MgPd12Ga3 intermetallic [P4/mmm] / r2SCAN / V/N: 14.8 Å^3/atom
Sc3Mg3IrGe2 (scandium magnesium iridium germanide) [P-62m] / r2SCAN / mean Sc Bader volume: 12.6 Å^3 / mean Mg Bader volume: 6.1 Å^3 / mean Ir Bader volume: 44.7 Å^3 / mean Ge Bader volume: 35.3 Å^3
Li4PTe [P-1] / r2SCAN / electron effective mass along a: 0.088 m_e / effective mass mn* for electrons 18° away from the c axis: 6.1 m_e / electron effective mass m* along a direction tilted 6° from the reciprocal axis b*: 15 m_e
Sr6P2ON [C2/m] / r2SCAN+rVV10 / Sr 4d PDOS at EF (states/eV/Sr atom): 0.33 / P 3p PDOS at EF (states/eV/P atom): 0.044 / O 2p PDOS at EF (states/eV/O atom): 0.008 / N 2p PDOS at EF (states/eV/N atom): 0.014
Ti2Ta3Mo4 [P-3m1] / r2SCAN (remark: metallic, and in good metals electrons carry most of the heat) / Pugh's ductility index (B/G): 3.59 / longitudinal wave velocity: 4.91 km s⁻¹ / sound velocity vT (shear mode): 2.21 km s⁻¹ / mean sound velocity vm: 2.50 km s⁻¹ / Debye characteristic temperature: 292 K / amorphous limit of the lattice thermal conductivity: 0.80 W/m·K
Mg2Cu7Al12 intermetallic [P-6] / r2SCAN / Cu 3d orbital occupancy per atom: 9.7 / occupied Cu 3d band center relative to the Fermi level: -4.22 eV / Al 3p orbital occupancy per atom: 2.4 / occupied Al 3p band center relative to the Fermi level: -4.29 eV
SrSc4Au5 intermetallic [P4/mmm] / r2SCAN / stiffness coefficient c11: 130 GPa / stiffness coefficient c12: 77.2 GPa / stiffness coefficient c13: 75.1 GPa / stiffness coefficient c33: 149 GPa / stiffness coefficient c44: 37.7 GPa / stiffness coefficient c66: 45.5 GPa
RbCrI3 (rubidium chromium iodide) [C2/c] / r2SCAN+U+rVV10 / T_MFA: 29 K / θCW: -29 K / bandwidth of spin-wave excitations: 3.8 meV
Sc7Pd2Te2 (scandium palladium telluride) [Imm2] / r2SCAN / N(EF): 0.83 per eV per atom
CsHgRhF6 (cesium mercury rhodium fluoride) [P312] / r2SCAN / average net Bader charge per Cs atom: 0.96 e / average net Bader charge per Hg atom: 1.29 e / average net Bader charge per Rh atom: 1.68 e / average net Bader charge per F atom: -0.66 e
TlCsIBr [R3m] / r2SCAN+rVV10 / nearest-neighbour Tl–Br distance: 3.38 angstrom / nearest-neighbour Tl–I distance: 3.47 angstrom / nearest-neighbour Cs–Br distance: 3.57 angstrom
La6PtAg5 [Cmmm] / r2SCAN / B0: 60 GPa
Cu3ZnGa [Cmcm] / r2SCAN / unscreened intraband plasma energy: 8.20 eV / lowest principal unscreened plasma frequency: 7.48 eV / lowest volume plasmon energy Ep: 13.97 eV / localised surface plasmon Q factor (−ε1/ε2) for 633 nm light: 2.1 / solar absorptivity of the opaque material: 22 % / luminous transmittance T_lum for a 10 nm thin film: 43 %
Ag2HfF7 (silver hafnium fluoride) [C2/c] / r2SCAN / mean Ag Bader volume: 16.3 Å^3 / mean Hf Bader volume: 9.0 Å^3 / mean F Bader volume: 11.1 Å^3
La6OsPt2Cl3 (lanthanum osmium platinum chloride) [C2/m] / r2SCAN+rVV10 / formation energy: -1.49 eV per atom
CeDyN2 (cerium dysprosium nitride) [R-3m] / r2SCAN / formation energy: -1.83 eV per atom
HfZr5Ru6 [Immm] / r2SCAN / mean interband ε″ (800–2500 nm): 29
Mn3AuN (manganese gold nitride) [Pm-3m] / r2SCAN / B0: 152 GPa
MgZr2Ru5Si2 (magnesium zirconium ruthenium silicide) [P4/mbm] / r2SCAN / electric field gradient Vzz at Mg: -0.01 ×10²¹ V/m² / electric field gradient Vzz at Zr: -4.82 ×10²¹ V/m² / asymmetry parameter of the electric field gradient at Zr: 0.92 / abs(CQ) for Zr: 20.5 MHz / position of the highest-frequency peak in the zirconium NQR spectrum: 5.50 MHz / electric field gradient Vzz at Si: 1.07 ×10²¹ V/m²
TiPtZnAl [F-43m] / r2SCAN / N(EF): 0.48 per eV per atom
BaMg2ZnSe4 (barium magnesium zinc selenide) [Cmcm] / r2SCAN+rVV10 / E_above_hull: 77 meV atom⁻¹ / cohesive energy (E_coh): 3.77 eV per atom / volumetric mass density: 4.90 g/cm3
CsCuFe2Br8 (cesium copper iron bromide) [C2/m] / r2SCAN+U+rVV10 / b-axis electron effective mass: 1.3 m_e
AgCrTiS4 (silver chromium titanium sulfide) [P2/m] / r2SCAN / B0: 63 GPa
CrNi5As (chromium nickel arsenide) [P4/mmm] / r2SCAN / Cr 3d orbital occupancy per atom: 5.1 / occupied Cr 3d band center relative to the Fermi level: -2.32 eV / Ni 3d orbital occupancy per atom: 8.9 / occupied Ni 3d band center relative to the Fermi level: -2.18 eV / As 4s orbital occupancy per atom: 1.6 / occupied As 4s band center relative to the Fermi level: -12.73 eV